First-principles data

At the LAK on r2SCAN geometries level, an In atom (neighbours O at 2.09, 2.12, 2.21, 2.22, 2.24 and 2.25 Å; nearest metal Zn at 2.97 Å; 6.19 Å from the defect) at an O vacancy (charge +1; the missing O was bonded to 2 Ga and 1 Zn; nearest metals Ga at 2.3 Å, Zn at 2.7 Å, Ga at 3.2 Å, Ga at 3.3 Å and Zn at 3.5 Å) in InGaZnO₄ with an amorphous structure (remark: a learned potential made the glass; this form is never the stable one in HSE06) shows a site-projected s spin magnetisation (PAW sphere) of 0.001 electrons, a spin-up minus spin-down p occupancy of the atom's PAW sphere of 0.000 electrons and a d contribution to the atomic spin moment inside the PAW sphere of 0.000 electrons.